First-principles data

Calculations on a bilayer of GaSe-type GaInS2 (S-In-Ga-S from the bottom) on GaSe-type GaInS2 (S-Ga-In-S from the bottom) sliding from AbbA BccB to AbbA CaaC stacking (stacking listed bottom to top, anions in uppercase) with r2SCAN+rVV10 (remark: not checked against measurements) yield an a (constrained to the monolayer lattice constant a$_{ML}$) of 3.709 Å, a magnitude of the electrostatic potential step across a lone GaSe-type GaInS2 layer on this lattice of 0.405 V, a change in the vacuum-to-vacuum electric potential difference, top minus bottom of -4.9 mV, a switchable P_2D (half the absolute change in vertical dipole per area) of 0.022 pC/m, an interlayer binding energy per unit area of 15.19 meV/Å^2 and an activation energy for interlayer sliding of 14.37 meV per unit cell.

Calculations on a HfSSe (S-Hf-Se from the bottom) on SnS$_2$ bilayer sliding from AbC AcB to AbC BaC stacking (bottom-up stacking notation, uppercase anions, strained into a commensurate 1×1 cell) with r2SCAN+rVV10 (remark: not checked against measurements) yield a lattice parameter of 3.671 Å, an in-plane biaxial strain of the SnS$_2$ layer of 0.43 %, a biaxial strain in the HfSSe layer (S-Hf-Se from the bottom) of -0.43 %, a magnitude of the electrostatic potential difference between the vacua on either side of a lone HfSSe layer on this lattice of 0.047 V, a change in the vacuum-to-vacuum electric potential difference, top minus bottom of -31.7 mV and a switchable P_2D (half the absolute change in vertical dipole per area) of 0.140 pC/m.

With DFT-LDA, we obtain for a CuInP2S6-type monolayer of CuInP2Se6 (at -2% biaxial strain, relaxed from a polar start, dipole pointing up) (remark: not checked against measurements; another form is lower than the polar one) a lattice parameter of 6.177 Å, a thickness d (outermost atomic plane to outermost atomic plane) of 3.49 Å, a 2D polarization P$_z$ (+z upward, normal to the layers) of 2.87 pC/m, a V(top vacuum) − V(bottom vacuum) of 0.324 V and a mean in-plane 2D stress, tensile-positive convention of -2.22 N/m.